Simulation summary

The reaction Hf(NMe2)4 → C8H23HfN4* + H* (by C-H scission; Hf(NMe2)4 = tetrakis(dimethylamido)hafnium) at a full inhibitor layer of pyrrole (bound by pyrrole → C4H4N* + ½ H2; 4.0 per nm²), less one molecule per cell, on bare (111) face of copper (in-plane cell area 1.48 nm², pressure of the gas 10 Pa) was studied in transition-state theory on r2SCAN+rVV10 (remark: not checked against measurements; with estimated vibrations), where its Arrhenius activation energy for reaction from the adsorbed state (250 °C) equals 0.94 eV, its log10 of the first-order pre-exponential factor for reaction of the adsorbed species in s⁻¹ at 250 °C equals 13.1, its log10 of the first-order rate constant for reaction of the adsorbed species, in s⁻¹, at 250 °C equals 4.1, its log10(k_−1/s⁻¹) for the reverse step at 250 °C equals 10.0 and its log10 of the reactive sticking probability at 250 °C equals -6.5.

The reaction C4H12NOSi* + H2O → C4H13NOSi + OH* at a full inhibitor layer of bis(dimethylamino)dimethylsilane (bound by SiMe2(NMe2)2 + H* → SiC4H12N* + C2H7N; 1.8 per nm²) on amorphous Al2O3 with 7.2×10¹⁴ OH/cm² (in-plane cell area 1.11 nm², pressure of the gas 10 Pa) was studied in transition-state theory on r2SCAN+rVV10 (remark: this method missed its lab check on layers' densities and losses; one patch of a glass that a learned potential made; the slab has a lower form), where its Arrhenius activation energy for reaction from the adsorbed state (250 °C) equals 1.10 eV, its log10 of the first-order pre-exponential factor for reaction of the adsorbed species in s⁻¹ at 250 °C equals 12.9, its log10 of the first-order rate constant for reaction of the adsorbed species, in s⁻¹, at 250 °C equals 2.3, its log10(k_−1/s⁻¹) for the reverse step at 250 °C equals 12.9 and its log10 of the reactive sticking probability at 250 °C equals -7.3.

Within transition-state theory on optB88-vdW//r2SCAN+rVV10, the reaction HfCl4 → HfCl3* + Cl* at a full inhibitor layer of HCOOH (bound by HCOOH + OH* → CHO2* + H2O; 6.7 per nm²), less one molecule per cell, on amorphous HfO2 with 6.7×10¹⁴ OH/cm² (in-plane cell area 1.19 nm², pressure of the gas 10 Pa) (remark: not checked against measurements; from a constrained structure, not a true saddle; one patch of a glass that a learned potential made; with estimated vibrations) is found to have an Arrhenius activation energy for reaction from the adsorbed state (250 °C) of 1.13 eV, a log10 of the first-order rate constant for reaction of the adsorbed species, in s⁻¹, at 250 °C of 1.9 and a log10 of the site-normalized forward reaction rate in s⁻¹ at 250 °C, treating the reaction as irreversible of -0.1.

Within transition-state theory on rev-vdW-DF2//r2SCAN+rVV10, the reaction MoF6 → MoF5* + F* at a full inhibitor layer of pyridine (bound by pyridine → C5H4N* + ½ H2; 4.7 per nm²) on bare (110) face of tungsten (in-plane cell area 1.48 nm², pressure of the gas 10 Pa) (remark: not checked against measurements; each molecule is taken to wait as the bound ion; from a constrained structure, not a true saddle; other bonds change too; the adsorbed precursor is ionized, so this holds only at about one per cell; the inhibitors move aside, over an unknown barrier; the top may be a constrained point on the way into the layer; with estimated vibrations) is found to have an Arrhenius activation energy for reaction from the adsorbed state (400 °C) of 1.61 eV, a log10 of the first-order rate constant for reaction of the adsorbed species, in s⁻¹, at 400 °C of 0.1 and a log10 of the site-normalized forward reaction rate in s⁻¹ at 400 °C, treating the reaction as irreversible of 0.1.

Within transition-state theory on optB88-vdW//r2SCAN+rVV10, the reaction O-H* + MoO2Cl2 → O-MoO2Cl* + HCl at a full inhibitor layer of ethanol (bound by EtOH + OH* → C2H5O* + H2O; 3.4 per nm²), less one molecule per cell, on amorphous SiO2 with 4.1×10¹⁴ OH/cm² (in-plane cell area 1.45 nm², pressure of the gas 10 Pa) (remark: not checked against measurements; one patch of a glass that a learned potential made; the slab has a lower form; with estimated vibrations) is found to have an Arrhenius activation energy for reaction from the adsorbed state (400 °C) of 0.69 eV, a log10 of the first-order rate constant for reaction of the adsorbed species, in s⁻¹, at 400 °C of 8.0, a log10(k_−1/s⁻¹) for the reverse step at 400 °C of 8.7, an Arrhenius desorption energy E_des of the gaseous product, T = 400 °C of 0.46 eV, a common logarithm of k_des in s⁻¹ for the volatile product at 400 °C of 11.7 and a log10 of the reactive sticking probability at 400 °C of -4.0.

Within transition-state theory on optB88-vdW//r2SCAN+rVV10, the reaction N-H* + SiH2(NEt2)2 → N-SiH2(NEt2)* + HNEt2 (SiH2(NEt2)2 = bis(diethylamino)silane) on amorphous Si3N4 with 4.3 NH2 and 4.3 NH per nm² (2.33 nm² cell, gas at 10 Pa) (remark: r2SCAN+rVV10 missed its lab check on sticking probabilities; its edge-sharing tetrahedra may be unusually reactive; one patch of a glass that a learned potential made; the slab has a lower form) is found to have an Arrhenius activation energy for reaction from the adsorbed state (250 °C) of 1.36 eV, a log10 of the first-order rate constant for reaction of the adsorbed species, in s⁻¹, at 250 °C of -1.5, a log10(k_−1/s⁻¹) for the reverse step at 250 °C of -2.5 and a log10 of the reactive sticking probability at 250 °C of -10.7.

Within transition-state theory on rev-vdW-DF2//r2SCAN+rVV10, the reaction HfCp2Cl2 → Hf(C5H5)2Cl* + Cl* (HfCp2Cl2 = dichlorobis(cyclopentadienyl)hafnium) at a full inhibitor layer of acetic acid (bound by AcOH → C2H3O2* + ½ H2; 7.6 per nm²), less one molecule per cell, on bare (0001) face of ruthenium (in-plane cell area 1.57 nm², pressure of the gas 10 Pa) (remark: not checked against measurements; an unconfirmed saddle; with estimated vibrations) is found to have an Arrhenius activation energy for reaction from the adsorbed state (250 °C) of 1.80 eV, a log10 of the first-order rate constant for reaction of the adsorbed species, in s⁻¹, at 250 °C of -5.7 and a log10 of the site-normalized forward reaction rate in s⁻¹ at 250 °C, treating the reaction as irreversible of -16.5.

The reaction Ru(EtCp)2 → C14H17Ru* + H* (by C-H scission, on the surface's metal atoms; Ru(EtCp)2 = bis(ethylcyclopentadienyl)ruthenium) at a full inhibitor layer of N,N-dimethylaniline (bound by PhNMe2 → C8H10N* + ½ H2; 2.2 per nm²) on TiN (100), bare (in-plane cell area 1.78 nm², pressure of the gas 10 Pa) was studied in transition-state theory on r2SCAN+rVV10 (remark: not checked against measurements; a higher saddle may lie on the way; its electronic state is in doubt; with estimated vibrations), where its Arrhenius activation energy for reaction from the adsorbed state (250 °C) equals 2.89 eV, its log10 of the first-order pre-exponential factor for reaction of the adsorbed species in s⁻¹ at 250 °C equals 13.5 and its log10 of the first-order rate constant for reaction of the adsorbed species, in s⁻¹, at 250 °C equals -14.3.